Simulation summary

## TlF [Cmcm, no. 63]
r²SCAN+rVV10 results
enthalpy of formation: -1.87 eV per atom
expt.: TlF (Pbcm): formation enthalpy -324.7 kJ/mol (298 K)

## NaPbLaF6 [P3, no. 143]
r²SCAN+rVV10 results
enthalpy of formation: -3.57 eV per atom

## NbO2(OCN) [P2_1/m, no. 11]
rev-vdW-DF2 results
enthalpy of formation: -1.66 eV per atom

## La5NS4 [R-3m, no. 166]
r2SCAN meta-GGA results
enthalpy of formation: -2.24 eV per atom

## Mg6Ga2Sn [P-62m, no. 189]
r2SCAN meta-GGA results
enthalpy of formation: -0.11 eV per atom

## NbSb2S2 [P-6m2]
vdW-DF-cx results
enthalpy of formation: -0.64 eV per atom

## Cu2WS4 [P-42m]
r²SCAN+D4 results
enthalpy of formation: -0.52 eV per atom

## RbSbS2 [P-1]
r2SCAN meta-GGA results
enthalpy of formation: -0.86 eV per atom

## CoAlSb [F-43m, no. 216]
GGA-PBEsol results
enthalpy of formation: -0.32 eV per atom

## NaLiBa2Sb2 [Pmmn, no. 59]
GGA-PBE results
enthalpy of formation: -0.90 eV per atom

## KHCO3 [P1, no. 1]
GGA-PBEsol results
enthalpy of formation: -1.59 eV per atom

## HfTi3Os4 [Im-3m]
r2SCAN meta-GGA results
enthalpy of formation: -0.76 eV per atom

## Y2Zr3O9 [P1, no. 1]
r2SCAN meta-GGA results
enthalpy of formation: -3.80 eV per atom

## Na2BaCu3P3 [P-6m2]
r²SCAN+rVV10 results
enthalpy of formation: -0.50 eV per atom

## EuPaS4 [I4_1/amd, no. 141]
r2SCAN meta-GGA results
enthalpy of formation: -1.88 eV per atom

## GeCl2 [P4122]
rev-vdW-DF2 results
enthalpy of formation: -0.92 eV per atom